With r2SCAN + SOC, we obtain for electrons in Au3NbTe4 [P-43m] (remark: The undoped crystal's own electrons and holes change the coefficient by 10 μV/K or more up to 10¹⁸ per cm³ at 900 K, and the second set's often at heavier doping and lower temperature too. Those values hang on the gap, and on giving electrons and holes the same relaxation time. r2SCAN usually makes a gap too narrow. HSE06 gives these bands a gap of 1.46 eV) a 300 K Seebeck coefficient when doped to 1e+18 carriers per cubic centimeter of -701 μV/K, a 300 K Seebeck coefficient when doped to 1e+19 carriers per cubic centimeter of -503 μV/K, a 300 K Seebeck coefficient when doped to 1e+20 carriers per cubic centimeter of -308 μV/K and a 300 K Seebeck coefficient when doped to 1e+21 carriers per cubic centimeter of -134 μV/K.

Calculations on electrons in LaCuSi [P63/mmc] with HSE06 + SOC yield a 300 K Seebeck coefficient when doped to 1e+18 carriers per cubic centimeter of -13 μV/K, a 300 K Seebeck coefficient when doped to 1e+19 carriers per cubic centimeter of -13 μV/K, a 300 K Seebeck coefficient when doped to 1e+20 carriers per cubic centimeter of -13 μV/K and a 300 K Seebeck coefficient when doped to 1e+21 carriers per cubic centimeter of -12 μV/K.

With HSE06 + SOC, we obtain for n-type conduction in layered perovskite LaNaO4Ti a 300 K Seebeck coefficient when doped to 1e+18 carriers per cubic centimeter of -562 μV/K, a 300 K Seebeck coefficient when doped to 1e+19 carriers per cubic centimeter of -364 μV/K, a 300 K Seebeck coefficient when doped to 1e+20 carriers per cubic centimeter of -167 μV/K and a 300 K Seebeck coefficient when doped to 1e+21 carriers per cubic centimeter of -26 μV/K.

Calculations on n-type conduction in monoclinic ZnSeO3·H2O [P21/c] with r2SCAN + SOC yield a 300 K Seebeck coefficient when doped to 1e+18 carriers per cubic centimeter of -728 μV/K, a 300 K Seebeck coefficient when doped to 1e+19 carriers per cubic centimeter of -530 μV/K, a 300 K Seebeck coefficient when doped to 1e+20 carriers per cubic centimeter of -334 μV/K and a 300 K Seebeck coefficient when doped to 1e+21 carriers per cubic centimeter of -152 μV/K.

With r2SCAN + SOC, we obtain for n-type conduction in monoclinic AsGa3Se2Te [Cm] (remark: The undoped crystal's own electrons and holes change the coefficient by 10 μV/K or more up to 10¹⁸ per cm³ at 600 K and up to 10¹⁸ at 900 K, and the second set's often at heavier doping and lower temperature too. Those values hang on the gap, and on giving electrons and holes the same relaxation time. r2SCAN usually makes a gap too narrow. HSE06 gives these bands a gap of 0.85 eV) a 300 K Seebeck coefficient when doped to 1e+18 carriers per cubic centimeter of -226 μV/K, a 300 K Seebeck coefficient when doped to 1e+19 carriers per cubic centimeter of -81 μV/K and a 300 K Seebeck coefficient when doped to 1e+20 carriers per cubic centimeter of -43 μV/K.

With HSE06 + SOC, we obtain for hole transport in monoclinic Al4P6S18 [C2] a 300 K Seebeck coefficient when doped to 1e+18 carriers per cubic centimeter of 625 μV/K, a 300 K Seebeck coefficient when doped to 1e+19 carriers per cubic centimeter of 428 μV/K, a 300 K Seebeck coefficient when doped to 1e+20 carriers per cubic centimeter of 238 μV/K and a 300 K Seebeck coefficient when doped to 1e+21 carriers per cubic centimeter of 95 μV/K.

Calculations on n-type conduction in tetragonal ClOSm [P4/nmm] with r2SCAN + SOC yield a 300 K Seebeck coefficient when doped to 1e+18 carriers per cubic centimeter of -410 μV/K, a 300 K Seebeck coefficient when doped to 1e+19 carriers per cubic centimeter of -219 μV/K, a 300 K Seebeck coefficient when doped to 1e+20 carriers per cubic centimeter of -71 μV/K and a 300 K Seebeck coefficient when doped to 1e+21 carriers per cubic centimeter of -57 μV/K.

Calculations on hole transport in monoclinic AuO4P [C2/c] with HSE06 + SOC yield a 300 K Seebeck coefficient when doped to 1e+18 carriers per cubic centimeter of 766 μV/K, a 300 K Seebeck coefficient when doped to 1e+19 carriers per cubic centimeter of 568 μV/K, a 300 K Seebeck coefficient when doped to 1e+20 carriers per cubic centimeter of 371 μV/K and a 300 K Seebeck coefficient when doped to 1e+21 carriers per cubic centimeter of 179 μV/K.

Calculations on n-type conduction in monoclinic C2H10Ce2F10N2 [C2/c] with HSE06 + SOC (remark: The electrons are so heavy that they may hop rather than move in bands, which the calculation assumes) yield a 300 K Seebeck coefficient when doped to 1e+18 carriers per cubic centimeter of -827 μV/K, a 300 K Seebeck coefficient when doped to 1e+19 carriers per cubic centimeter of -628 μV/K, a 300 K Seebeck coefficient when doped to 1e+20 carriers per cubic centimeter of -430 μV/K and a 300 K Seebeck coefficient when doped to 1e+21 carriers per cubic centimeter of -230 μV/K.

With r2SCAN + SOC, we obtain for n-type conduction in triclinic AgP15 [P-1] (remark: The undoped crystal's own electrons and holes change the coefficient by 10 μV/K or more up to 10¹⁸ per cm³ at 900 K, and the second set's often at heavier doping and lower temperature too. Those values hang on the gap, and on giving electrons and holes the same relaxation time. r2SCAN usually makes a gap too narrow. HSE06 gives these bands a gap of 1.64 eV) a 300 K Seebeck coefficient when doped to 1e+18 carriers per cubic centimeter of -512 μV/K, a 300 K Seebeck coefficient when doped to 1e+19 carriers per cubic centimeter of -319 μV/K, a 300 K Seebeck coefficient when doped to 1e+20 carriers per cubic centimeter of -160 μV/K and a 300 K Seebeck coefficient when doped to 1e+21 carriers per cubic centimeter of -56 μV/K.

Calculations on n-type conduction in trigonal O9Sb2Sr3Zn [P-3m1] with HSE06 + SOC yield a 300 K Seebeck coefficient when doped to 1e+18 carriers per cubic centimeter of -315 μV/K, a 300 K Seebeck coefficient when doped to 1e+19 carriers per cubic centimeter of -137 μV/K and a 300 K Seebeck coefficient when doped to 1e+20 carriers per cubic centimeter of -36 μV/K.

With HSE06 + SOC, we obtain for hole transport in orthorhombic NNbO2Sr [Ima2] a 300 K Seebeck coefficient when doped to 1e+18 carriers per cubic centimeter of 572 μV/K, a 300 K Seebeck coefficient when doped to 1e+19 carriers per cubic centimeter of 374 μV/K, a 300 K Seebeck coefficient when doped to 1e+20 carriers per cubic centimeter of 182 μV/K and a 300 K Seebeck coefficient when doped to 1e+21 carriers per cubic centimeter of 39 μV/K.

Calculations on hole transport in monoclinic ordered Mg0.8Zn0.2O [C2/m] with r2SCAN + SOC yield a 300 K Seebeck coefficient when doped to 1e+18 carriers per cubic centimeter of 687 μV/K, a 300 K Seebeck coefficient when doped to 1e+19 carriers per cubic centimeter of 490 μV/K, a 300 K Seebeck coefficient when doped to 1e+20 carriers per cubic centimeter of 303 μV/K and a 300 K Seebeck coefficient when doped to 1e+21 carriers per cubic centimeter of 151 μV/K.

Calculations on electrons in ThB6 [Pm-3m] with r2SCAN + SOC (remark: The undoped crystal's own electrons and holes change the coefficient by 10 μV/K or more up to 10²¹ per cm³ at 300 K, up to 10²¹ at 600 K and up to 10²¹ at 900 K, and the second set's often at heavier doping and lower temperature too. Those values hang on the overlap, and on giving electrons and holes the same relaxation time. r2SCAN can close a real gap) yield a 300 K Seebeck coefficient when doped to 1e+18 carriers per cubic centimeter of -1 μV/K, a 300 K Seebeck coefficient when doped to 1e+19 carriers per cubic centimeter of -1 μV/K, a 300 K Seebeck coefficient when doped to 1e+20 carriers per cubic centimeter of -1 μV/K and a 300 K Seebeck coefficient when doped to 1e+21 carriers per cubic centimeter of -1 μV/K.

With r2SCAN + SOC, we obtain for n-type conduction in rhombohedral ClLi4N [R-3m] a 300 K Seebeck coefficient when doped to 1e+18 carriers per cubic centimeter of -486 μV/K, a 300 K Seebeck coefficient when doped to 1e+19 carriers per cubic centimeter of -291 μV/K, a 300 K Seebeck coefficient when doped to 1e+20 carriers per cubic centimeter of -118 μV/K and a 300 K Seebeck coefficient when doped to 1e+21 carriers per cubic centimeter of -34 μV/K.

With HSE06 + SOC, we obtain for hole transport in orthorhombic CaLiSb [Pnma] a 300 K Seebeck coefficient when doped to 1e+18 carriers per cubic centimeter of 328 μV/K, a 300 K Seebeck coefficient when doped to 1e+19 carriers per cubic centimeter of 152 μV/K and a 300 K Seebeck coefficient when doped to 1e+20 carriers per cubic centimeter of 63 μV/K.

Calculations on hole transport in cubic ordered Mg0.125Zn0.875Se [F-43m] with r2SCAN + SOC yield a 300 K Seebeck coefficient when doped to 1e+18 carriers per cubic centimeter of 511 μV/K, a 300 K Seebeck coefficient when doped to 1e+19 carriers per cubic centimeter of 315 μV/K, a 300 K Seebeck coefficient when doped to 1e+20 carriers per cubic centimeter of 140 μV/K and a 300 K Seebeck coefficient when doped to 1e+21 carriers per cubic centimeter of 49 μV/K.

Calculations on electrons in chalcopyrite CdSnP2 [I-42d] with r2SCAN + SOC yield a 300 K Seebeck coefficient when doped to 1e+18 carriers per cubic centimeter of -180 μV/K and a 300 K Seebeck coefficient when doped to 1e+19 carriers per cubic centimeter of -58 μV/K.

With r2SCAN + SOC, we obtain for n-type conduction in monoclinic H2O4PTl [P21/c] a 300 K Seebeck coefficient when doped to 1e+18 carriers per cubic centimeter of -586 μV/K, a 300 K Seebeck coefficient when doped to 1e+19 carriers per cubic centimeter of -388 μV/K, a 300 K Seebeck coefficient when doped to 1e+20 carriers per cubic centimeter of -191 μV/K and a 300 K Seebeck coefficient when doped to 1e+21 carriers per cubic centimeter of -38 μV/K.

Calculations on n-type conduction in borcarite (Ca4Mg[B4O6(OH)6](CO3)2) with r2SCAN + SOC yield a 300 K Seebeck coefficient when doped to 1e+18 carriers per cubic centimeter of -574 μV/K, a 300 K Seebeck coefficient when doped to 1e+19 carriers per cubic centimeter of -377 μV/K, a 300 K Seebeck coefficient when doped to 1e+20 carriers per cubic centimeter of -190 μV/K and a 300 K Seebeck coefficient when doped to 1e+21 carriers per cubic centimeter of -35 μV/K.

Calculations on holes in Hf2ZrN4 [Cmcm] with r2SCAN + SOC (remark: The undoped crystal's own electrons and holes change the coefficient by 10 μV/K or more up to 10¹⁸ per cm³ at 300 K, up to 10¹⁹ at 600 K and up to 10²⁰ at 900 K, and the second set's often at heavier doping and lower temperature too. Those values, of which some even have their sign reversed, hang on the gap, and on giving electrons and holes the same relaxation time. r2SCAN usually makes a gap too narrow. HSE06 gives these bands a gap of 0.72 eV) yield a 300 K Seebeck coefficient when doped to 1e+18 carriers per cubic centimeter of 454 μV/K, a 300 K Seebeck coefficient when doped to 1e+19 carriers per cubic centimeter of 350 μV/K, a 300 K Seebeck coefficient when doped to 1e+20 carriers per cubic centimeter of 168 μV/K and a 300 K Seebeck coefficient when doped to 1e+21 carriers per cubic centimeter of 40 μV/K.

Calculations on n-type conduction in orthorhombic Lu2O4Sr [Pnma] with HSE06 + SOC yield a 300 K Seebeck coefficient when doped to 1e+18 carriers per cubic centimeter of -451 μV/K, a 300 K Seebeck coefficient when doped to 1e+19 carriers per cubic centimeter of -257 μV/K, a 300 K Seebeck coefficient when doped to 1e+20 carriers per cubic centimeter of -95 μV/K and a 300 K Seebeck coefficient when doped to 1e+21 carriers per cubic centimeter of -23 μV/K.

With HSE06 + SOC, we obtain for electrons in SrGe2 [P-3m1] a 300 K Seebeck coefficient when doped to 1e+18 carriers per cubic centimeter of -21 μV/K, a 300 K Seebeck coefficient when doped to 1e+19 carriers per cubic centimeter of -21 μV/K, a 300 K Seebeck coefficient when doped to 1e+20 carriers per cubic centimeter of -25 μV/K and a 300 K Seebeck coefficient when doped to 1e+21 carriers per cubic centimeter of -23 μV/K.

With HSE06 + SOC, we obtain for hole transport in monoclinic AgSSeY [P21] a 300 K Seebeck coefficient when doped to 1e+18 carriers per cubic centimeter of 412 μV/K, a 300 K Seebeck coefficient when doped to 1e+19 carriers per cubic centimeter of 221 μV/K, a 300 K Seebeck coefficient when doped to 1e+20 carriers per cubic centimeter of 74 μV/K and a 300 K Seebeck coefficient when doped to 1e+21 carriers per cubic centimeter of 28 μV/K.

With r2SCAN + SOC, we obtain for hole transport in orthorhombic Ba2InSbSe5 [Cmc21] (remark: The undoped crystal's own electrons and holes change the coefficient by 10 μV/K or more up to 10¹⁸ per cm³ at 900 K, and the second set's often at heavier doping and lower temperature too. Those values hang on the gap, and on giving electrons and holes the same relaxation time. r2SCAN usually makes a gap too narrow. HSE06 gives these bands a gap of 1.45 eV) a 300 K Seebeck coefficient when doped to 1e+18 carriers per cubic centimeter of 527 μV/K, a 300 K Seebeck coefficient when doped to 1e+19 carriers per cubic centimeter of 332 μV/K, a 300 K Seebeck coefficient when doped to 1e+20 carriers per cubic centimeter of 156 μV/K and a 300 K Seebeck coefficient when doped to 1e+21 carriers per cubic centimeter of 26 μV/K.

With r2SCAN + SOC, we obtain for electrons in CaAl4O7 [C2/c] a 300 K Seebeck coefficient when doped to 1e+18 carriers per cubic centimeter of -387 μV/K, a 300 K Seebeck coefficient when doped to 1e+19 carriers per cubic centimeter of -198 μV/K and a 300 K Seebeck coefficient when doped to 1e+20 carriers per cubic centimeter of -60 μV/K.

Calculations on electrons in LaIr4B4 [P42/n] with r2SCAN + SOC (remark: The undoped crystal's own electrons and holes change the coefficient by 10 μV/K or more up to 10²¹ per cm³ at 300 K, up to 10²¹ at 600 K and up to 10²¹ at 900 K, and the second set's often at heavier doping and lower temperature too. Those values, of which some even have their sign reversed, hang on the overlap, and on giving electrons and holes the same relaxation time. r2SCAN can close a real gap. HSE06 gives these bands no gap) yield a 300 K Seebeck coefficient when doped to 1e+18 carriers per cubic centimeter of 4 μV/K, a 300 K Seebeck coefficient when doped to 1e+19 carriers per cubic centimeter of 4 μV/K, a 300 K Seebeck coefficient when doped to 1e+20 carriers per cubic centimeter of 5 μV/K and a 300 K Seebeck coefficient when doped to 1e+21 carriers per cubic centimeter of 6 μV/K.

Calculations on holes in HoAl3 [Pm-3m] with r2SCAN + SOC (remark: The undoped crystal's own electrons and holes change the coefficient by 10 μV/K or more up to 10²¹ per cm³ at 300 K, up to 10²¹ at 600 K and up to 10²¹ at 900 K, and the second set's often at heavier doping and lower temperature too. Those values, of which some even have their sign reversed, hang on the overlap, and on giving electrons and holes the same relaxation time. r2SCAN can close a real gap. In the DFT code and without spin-orbit coupling, HSE06 gives these bands no gap) yield a 300 K Seebeck coefficient when doped to 1e+18 carriers per cubic centimeter of 0 μV/K, a 300 K Seebeck coefficient when doped to 1e+19 carriers per cubic centimeter of 0 μV/K, a 300 K Seebeck coefficient when doped to 1e+20 carriers per cubic centimeter of 0 μV/K and a 300 K Seebeck coefficient when doped to 1e+21 carriers per cubic centimeter of 0 μV/K.

With r2SCAN + SOC, we obtain for n-type conduction in triclinic FeP3 [P-1] (remark: The undoped crystal's own electrons and holes change the coefficient by 10 μV/K or more up to 10¹⁸ per cm³ at 600 K and up to 10¹⁹ at 900 K, and the second set's often at heavier doping and lower temperature too. Those values hang on the gap, and on giving electrons and holes the same relaxation time. r2SCAN usually makes a gap too narrow) a 300 K Seebeck coefficient when doped to 1e+18 carriers per cubic centimeter of -633 μV/K, a 300 K Seebeck coefficient when doped to 1e+19 carriers per cubic centimeter of -436 μV/K, a 300 K Seebeck coefficient when doped to 1e+20 carriers per cubic centimeter of -246 μV/K and a 300 K Seebeck coefficient when doped to 1e+21 carriers per cubic centimeter of -92 μV/K.

With HSE06 + SOC, we obtain for hole transport in tetragonal AlH4Th2 [I4/mcm] a 300 K Seebeck coefficient when doped to 1e+18 carriers per cubic centimeter of 4 μV/K, a 300 K Seebeck coefficient when doped to 1e+19 carriers per cubic centimeter of 4 μV/K, a 300 K Seebeck coefficient when doped to 1e+20 carriers per cubic centimeter of 4 μV/K and a 300 K Seebeck coefficient when doped to 1e+21 carriers per cubic centimeter of 4 μV/K.

With r2SCAN + SOC, we obtain for electrons in Mg4Te3Se [R3m] a 300 K Seebeck coefficient when doped to 1e+18 carriers per cubic centimeter of -309 μV/K, a 300 K Seebeck coefficient when doped to 1e+19 carriers per cubic centimeter of -133 μV/K and a 300 K Seebeck coefficient when doped to 1e+20 carriers per cubic centimeter of -36 μV/K.

Calculations on n-type conduction in rhombohedral Mo2O11Ta2 [R-3m] with HSE06 + SOC yield a 300 K Seebeck coefficient when doped to 1e+18 carriers per cubic centimeter of -463 μV/K, a 300 K Seebeck coefficient when doped to 1e+19 carriers per cubic centimeter of -269 μV/K, a 300 K Seebeck coefficient when doped to 1e+20 carriers per cubic centimeter of -108 μV/K and a 300 K Seebeck coefficient when doped to 1e+21 carriers per cubic centimeter of -39 μV/K.